Calculated properties

Compound & Symmetry & Theory & Heat of formation [eV atom⁻¹] \\
\hline
Mg30SiTe32 & Cm, no. 8 & r²SCAN+rVV10 & -0.96 \\
RbLi2Bi2SbSe3S3 & C2/m, no. 12 & r²SCAN+rVV10 & -0.82 \\
ThZr2Ge2N & Pmmn, no. 59 & r²SCAN & -1.14 \\
BaCr10O15 & Cmce, no. 64 & r²SCAN+U & -2.34 \\
Na5ErMo4O16 & I4_1/a, no. 88 & r²SCAN & -2.42 \\
AcSi2 & P6/mmm, no. 191 & r²SCAN+rVV10 & -0.60 \\
CdSc8In22TcS48 & R3 & r²SCAN & -1.07 \\
Ni5Cr2O8 & P-3, no. 147 & r²SCAN & -1.56 \\
Pd12Tl4B & Cmmm, no. 65 & r²SCAN & -0.28 \\
Li2PtS2 & Cmc21 & rev-vdW-DF2 & -0.95 \\
wolframite-type gallium tantalate & - & r²SCAN & -2.69 \\
arsenopyrite-type RuSbTe & - & r²SCAN+rVV10 & -0.37 \\